AlB2-type TiB2 in P6/mmm, +1% biaxial strain in the (0001) plane | PET-OMat-S (machine-learned potential) | lowest q = 0 optical phonon frequency ν_opt (minus sign if imaginary): 494.1 1/cm
delafossite CuRhO2 | HSEsol | theoretical smallest direct gap: 2.999 eV